formula; symmetry; method; result
SrLa3Pd4As4; C2/m; vdW-DF; density of states within about 0.4 eV of the Fermi level 0.260 states/eV per atom
Pd₂P; Cmc2₁, No. 36; GGA-PBEsol; "density of states within about 0.4 eV of the Fermi level 0.339 states/eV per atom; shear modulus (Hill average) 37.56 GPa; Young's modulus (Hill average) 104.8 GPa; Poisson's ratio (Hill average) 0.395; longitudinal speed of sound in a polycrystal 4.771 km/s; transverse speed of sound in a polycrystal 1.988 km/s"